First-principles data

* Au_1 on clean AlN(10-10): transition-state theory on r2SCAN+rVV10 (remark: this method missed its lab check on barriers) rate per path of hopping in the easiest direction (25 °C) 1500 s⁻¹, rate per path of hopping in the easiest direction (100 °C) 110000 s⁻¹, rate per path of hopping in the easiest direction (250 °C) 1.6e+07 s⁻¹, rate per path of hopping in the easiest direction (400 °C) 2.6e+08 s⁻¹
* SrNi2P2 [I4/mmm, No. 139], r2SCAN-relaxed structure: r2SCAN + spin-orbit coupling + Boltzmann transport with a constant mean free path (remark: the same calculation in r2SCAN missed its lab check; a component's sign depends on the scattering that is assumed; so anisotropic that a polycrystal's value can lie far from the mean) ordinary weak-field Hall coefficient at 295 K (negative if electron-like) (field along a) -0.112 ×10⁻¹⁰ m³/C, ordinary weak-field Hall coefficient at 295 K (negative if electron-like) (field along c) 0.333 ×10⁻¹⁰ m³/C, ordinary weak-field Hall coefficient at 295 K (negative if electron-like) (averaged over directions) 0.036 ×10⁻¹⁰ m³/C